Calculated properties

With r2SCAN+rVV10, we obtain for wurtzite ZnO with Cd on 8.33% of the cation sites ((0001) film at -2% biaxial strain, one quasi-random Zn44Cd4O48 cell) (remark: not checked against measurements) a lattice constant a of 3.191 Å and a lattice constant c of 5.346 Å.
Calculations on the gas-phase protolysis Al(N(CH3)2)3 + PH3 → Al(N(CH3)2)2(PH2) + HN(CH3)2 with ωB97X-D3(BJ) yield an activation entropy at 298 K and 1 bar (from separated reactants, singlet path) of -137.0 J/(mol K) and a zero-point contribution to the activation enthalpy (from separated reactants, singlet path) of -1.6 kJ/mol.